Computed values

Ga₂Co₃Ti₂ (#166); r²SCAN; ΔEf -0.3 eV per atom
ScZrZn3 (Cmcm); r²SCAN; ΔEf -0.3 eV per atom
SnAu₁₁La (#12); r²SCAN; ΔEf -0.2 eV per atom
CdC₅ONH₅Cl₂ (#15); r²SCAN+rVV10; ΔEf -0.5 eV per atom
CaNa₃B₅O₁₀ (#2); r²SCAN; ΔEf -2.6 eV per atom
Ni3Pd2In8 (Cmmm); r²SCAN; ΔEf -0.3 eV per atom
HfNiON (#11); r²SCAN; ΔEf -1.5 eV per atom
HfRb₂S₄ (#61); r²SCAN+rVV10; ΔEf -1.5 eV per atom
ErLiRb₂Cl₆ (#225); r²SCAN+rVV10; ΔEf -2.5 eV per atom
PtAgF₅ (#15); r²SCAN; ΔEf -1.4 eV per atom
Rb3CuHg2Cl9 (C2/m); r²SCAN+U+rVV10; ΔEf -1.4 eV per atom
YBaIO₆ (#149); r²SCAN; ΔEf -2.1 eV per atom
Ni₄ZrMg₃ (#123); r²SCAN; ΔEf -0.2 eV per atom
CaSc3Rh4 (R-3m); r²SCAN; ΔEf -0.9 eV per atom
CuLaBaTe₃ (#63); r²SCAN+rVV10; ΔEf -1.5 eV per atom
Mo₆MgS₈ (#148); r²SCAN; ΔEf -0.9 eV per atom